Simulation summary

Q: What does r²SCAN give for Gd4CaON4 (I4/m)?
A: The valence band edge splitting ΔE_v between spin channels is 0.83 eV and the opposite-spin conduction band edge above the CBM is 0.58 eV.

Q: What does r2SCAN+U give for U3F12·H2O (Cm)?
A: The valence band edge splitting ΔE_v between spin channels is 2.09 eV and the opposite-spin conduction band edge above the CBM is 1.04 eV.

Task: estimate the r2SCAN+U result for ZnNiTiO9P2 (Pnma).
Answer: valence band edge splitting ΔE_v between spin channels 0.09 eV and opposite-spin conduction band edge above the CBM 0.01 eV

Q: What does r2SCAN+U give for CeLaO2Cl2 (P4mm)?
A: The valence band edge splitting ΔE_v between spin channels is 2.70 eV and the opposite-spin conduction band edge above the CBM is 0.37 eV.

Task: estimate the r²SCAN result for LaAl2CmO6 (Imm2).
Answer: valence band edge splitting ΔE_v between spin channels 0.70 eV and opposite-spin conduction band edge above the CBM 0.09 eV

Task: estimate the r2SCAN+U result for Ti2K5F12 (P1).
Answer: valence band edge splitting ΔE_v between spin channels 4.60 eV and opposite-spin conduction band edge above the CBM 0.01 eV

Q: What does r2SCAN+U give for Cs2Mn(SO4)2·6H2O (P21/c)?
A: The valence band edge splitting ΔE_v between spin channels is 1.28 eV and the opposite-spin conduction band edge above the CBM is 0.14 eV.

Task: estimate the r2SCAN+U result for NpPb2RbCl8 (P2/m).
Answer: valence band edge splitting ΔE_v between spin channels 1.45 eV and opposite-spin conduction band edge above the CBM 0.02 eV

Task: estimate the r2SCAN+U result for Ba2UCmO6 (Fm-3m).
Answer: valence band edge splitting ΔE_v between spin channels 1.44 eV and opposite-spin conduction band edge above the CBM 0.22 eV

Task: estimate the r2SCAN+U result for Ta3MoP6O24 (R3).
Answer: valence band edge splitting ΔE_v between spin channels 1.86 eV and opposite-spin conduction band edge above the CBM 0.01 eV

Q: What does r2SCAN+U give for Y2CeRb3O6 (C2/m)?
A: The valence band edge splitting ΔE_v between spin channels is 3.02 eV and the opposite-spin conduction band edge above the CBM is 0.06 eV.

Q: What does r2SCAN+U give for Ca4ZnFe3Si8O24 (P2)?
A: The valence band edge splitting ΔE_v between spin channels is 0.11 eV and the opposite-spin conduction band edge above the CBM is 0.05 eV.